Task: estimate the r2SCAN+rVV10 result for Ni cluster with 5 atoms on Cu(111) (lowest total energy among the structures sampled, no cluster-surface reaction) (remark: this method missed its lab check).
Answer: cluster binding energy per atom vs. separated adatoms on the surface (positive = bound) 0.66 eV, dissociation energy for loss of one atom as an isolated adatom 0.98 eV, energy per atom above the bulk-metal reference 1.05 eV, binding energy per atom relative to free atoms (positive = bound) 3.80 eV and fragmentation energy into adsorbed clusters of 3 and 2 atoms 1.32 eV

Q: What does transition-state theory on HSE06-D3(BJ)//r2SCAN+rVV10 with a ωB97M-V cluster correction give for the reaction PH2C(CH3)3(g) → PHC(CH3)3* + H* (dissociative adsorption) at two bonded surface atoms (bare Si and bare Si) on otherwise H-covered Si(110) (1.25 nm² cell) (remark: r2SCAN+rVV10 missed its lab check on barriers)?
A: The log10 k_ads→TS (k in s⁻¹) at 400 °C is 5.6, the log10 k_ads→TS (k in s⁻¹) at 600 °C is 7.3, the log10 k_ads→TS (k in s⁻¹) at 800 °C is 8.4 and the log10 k_ads→TS (k in s⁻¹) at 1000 °C is 9.2.